| compound | system | functional | remark | energy relative to AbA Bc stacking [meV per unit cell] | interlayer spacing between the facing atomic planes [Å] |
|---|---|---|---|---|---|
| parallel bilayer of boron phosphide on MoS2 in AbA Ab stacking | bottom-up stacking notation, uppercase anions, strained into a commensurate 1×1 cell | rev-vdW-DF2 | not checked against measurements; sensitive to the choice of valence shells | 43.65 | 3.572 |